[r2SCAN] Fe3Ge2 in R-3m: ΔH_f = 0.0 eV atom⁻¹
[HSE06+D3] Bi2O9Si3 in P63/m: ΔH_f = -2.4 eV atom⁻¹
[r2SCAN] MgTi3N4 in R-3m: ΔH_f = -1.8 eV atom⁻¹
[HSE06+D3] Al2GeTe in I-42d: ΔH_f = -0.2 eV atom⁻¹
[r2SCAN] orthorhombic dichromium boride: ΔH_f = -0.2 eV atom⁻¹
[r2SCAN] Hf2Pd3Zn in P4mm: ΔH_f = -0.7 eV atom⁻¹
[r2SCAN] B4Ta3Ti in Cm: ΔH_f = -0.9 eV atom⁻¹
[optB86b-vdW] TaWSe4 in P-6m2: ΔH_f = -0.7 eV atom⁻¹
[r2SCAN] CoMn2 in Cmcm: ΔH_f = -0.1 eV atom⁻¹
[r2SCAN] MgPd2In in Fm-3m: ΔH_f = -0.7 eV atom⁻¹
[r2SCAN] Ag2BeGeO4 in Pc: ΔH_f = -1.5 eV atom⁻¹
[r2SCAN] Ca2SnGeN4 in Pmn21: ΔH_f = -0.6 eV atom⁻¹